First-principles data

* magnesium tin nitride [P-6m2]: DFT (PBE) (remark: doubtful) electronic density of states near the Fermi level (within about 0.2 eV) 0.048 states/eV per atom
* ZnHgBr4, sheet, +2.4% biaxial strain in its plane: HSE06@PBE theoretical energy band gap 3.2 eV